Y3Te2Se (#139) was studied in r2SCAN+rVV10, where its yttrium 4d density of states at the Fermi energy per eV per yttrium atom equals 0.86, its tellurium 5s density of states at the Fermi energy per eV per tellurium atom equals 0.009, its tellurium 5p density of states at the Fermi energy per eV per tellurium atom equals 0.083 and its selenium 4p density of states at the Fermi energy per eV per selenium atom equals 0.047.

Within r²SCAN, Sc3NiIr2 (#123) is found to have a scandium 3d density of states at the Fermi energy per eV per scandium atom of 0.29, a nickel 3d density of states at the Fermi energy per eV per nickel atom of 0.54 and an iridium 5d density of states at the Fermi energy per eV per iridium atom of 0.25.

Within r²SCAN, ZrRhAu2 (I4/mmm) is found to have a zirconium 4d density of states at the Fermi energy per eV per zirconium atom of 0.42, a rhodium 4d density of states at the Fermi energy per eV per rhodium atom of 0.22 and a gold 5d density of states at the Fermi energy per eV per gold atom of 0.057.

Ca2Pd4ZnSn3 (#115) was studied in r²SCAN, where its calcium 3d density of states at the Fermi energy per eV per calcium atom equals 0.39, its palladium 4d density of states at the Fermi energy per eV per palladium atom equals 0.24, its zinc 3d density of states at the Fermi energy per eV per zinc atom equals 0.007, its tin 5s density of states at the Fermi energy per eV per tin atom equals 0.051 and its tin 5p density of states at the Fermi energy per eV per tin atom equals 0.64.